First-principles data

Formula & Space group & Case & Method & Remark & Result \\
\hline
Y$_2$Au$_3$AgGa$_4$ & P$\bar{4}$m2 & neutral Au-on-Y antisite ($\mathrm{Au_{Y}}$), 30-atom cell & PBEsol & - & density of electronic states g(E) within roughly 0.4 eV on either side of the Fermi level 0.446 states/eV per atom \\
LiCaCoH$_6$ & - & (110)-cut slab, about 9 Å thick, with Br for the outermost H & PBEsol & - & E$_{vac}$ − E$_F$ 3.3 eV \\
AuAgB₂O₄ & C2 & - & PBEsol+D3(BJ) & doubtful: it includes the strain energy of another functional's geometry & formation enthalpy -1.4 eV atom⁻¹ \\
ZnAl$_3$ & C2/m & - & HSE06 & - & density of electronic states g(E) within roughly 0.4 eV on either side of the Fermi level 0.333 states/eV per atom \\